Calculated properties

1. ordered Ba0.5Sr0.5Ge (Pmc21, No. 26), K_Ba, 1-in-8 replacement: DFT-PBEsol substitution energy 1.10 eV
2. ordered AlAs0.75Sb0.25 (I-42m, No. 121), Sn_Sb, 1-in-4 replacement: DFT-r2SCAN substitution energy 1.62 eV